Simulation summary

At the DD-PBE0 on HSE06 geometries level, Ca_Ga–H_i in GaN (charge +1, spin 1/2, about C1 symmetry, nucleus: Ga with 4 N at 1.93 to 1.95 Å, 4.69 Å from the atom with the most spin) (remark: the isotropic part lacks core polarization) shows a gallium-69 contact hyperfine constant of -16.1 MHz and a b(⁶⁹Ga) (axial hf term, A∥ = a + 2b) of 3.44 MHz.